First-principles data

| formula | symmetry | system | method | 50% quantile of the κL-weighted phonon frequency distribution [cm-1] | 90% quantile of the κL-weighted phonon frequency distribution [cm-1] |
|---|---|---|---|---|---|
| ErZnAsO | P4/nmm | at 600 K | r²SCAN | 61 | 411 |